DFT results

Calculations on a dilute Co solute in Hf6Al2N (space group Fm-3m) with r2SCAN yield an E<sub>sol</sub>(Co) of 0.55 eV, an enthalpy of solution of Co at saturation of 1.41 eV and a ΔV per Co atom of -3.2 Å^3. With r2SCAN, we obtain for Co at infinite dilution in orthorhombic Nb<sub>2</sub>B<sub>3</sub> (space group #63) an E<sub>sol</sub>(Co) of 0.42 eV, an enthalpy of solution of Co at saturation of 0.58 eV and a ΔV per Co atom of 6.7 Å^3. Calculations on Co at infinite dilution in monoclinic Ti<sub>4</sub>C<sub>3</sub> (space group #12) with r2SCAN yield an E<sub>sol</sub>(Co) of 1.35 eV, an enthalpy of solution of Co at saturation of 1.86 eV and a ΔV per Co atom of 9.3 Å^3. Calculations on a dilute Co solute in Cr3Si4 (space group I4/mmm) with r2SCAN yield an E<sub>sol</sub>(Co) of 0.20 eV, an enthalpy of solution of Co at saturation of 0.87 eV and a ΔV per Co atom of 0.4 Å^3. With r2SCAN, we obtain for Co at infinite dilution in rhombohedral ZrTi<sub>2</sub>C<sub>2</sub> (space group #166) an E<sub>sol</sub>(Co) of 0.22 eV, an enthalpy of solution of Co at saturation of 0.98 eV and a ΔV per Co atom of 4.6 Å^3. Calculations on a dilute Co solute in Sc2Hf3N4 (space group P-3m1) with r2SCAN yield an E<sub>sol</sub>(Co) of 1.95 eV, an enthalpy of solution of Co at saturation of 2.77 eV and a ΔV per Co atom of 12.3 Å^3. With r2SCAN, we obtain for a dilute Co solute in ZrTiN2 (space group R-3m) an E<sub>sol</sub>(Co) of 0.37 eV, an enthalpy of solution of Co at saturation of 0.37 eV and a ΔV per Co atom of -4.3 Å^3. With PBEsol, we obtain for Co at infinite dilution in monoclinic MgSi (space group #11) an E<sub>sol</sub>(Co) of -0.01 eV, an enthalpy of solution of Co at saturation of 1.73 eV and a ΔV per Co atom of -3.9 Å^3. With r2SCAN, we obtain for a dilute Co solute in Y2Ge5 (space group Pmmn) an E<sub>sol</sub>(Co) of 1.42 eV, an enthalpy of solution of Co at saturation of 2.06 eV and a ΔV per Co atom of 0.0 Å^3. With r2SCAN, we obtain for Co at infinite dilution in monoclinic TiNb<sub>5</sub>C<sub>6</sub> (space group #12) an E<sub>sol</sub>(Co) of 2.39 eV, an enthalpy of solution of Co at saturation of 2.39 eV and a ΔV per Co atom of -0.6 Å^3.